Simulation summary

orthorhombic ordered Rb2AgSb0.5P0.5 (Amm2) was studied in r²SCAN+rVV10, where its shear modulus G equals 8.5 GPa, its Young's modulus E equals 22.3 GPa, its Poisson's coefficient ν equals 0.32, its ρ_calc equals 4.37 g/cm³, its bulk modulus equals 20.3 GPa and its AU equals 2.8.